We ran OFR2 on Bi3SbSeTe5 (space group Imm2) (remark: doubtful: it includes the strain energy of another functional's geometry) and found that its energy of mixing from Sb4SeTe5 and Bi4SeTe5 in the Imm2 structure is 0.226 meV/atom.
When Bi2Sb2SeTe5 (space group Imm2) is calculated with SevenNet-0 (machine-learned potential) (remark: doubtful: the cell and its end members may not have kept one structure), the energy of mixing from Sb4SeTe5 and Bi4SeTe5 in the Imm2 structure is -0.391 meV/atom.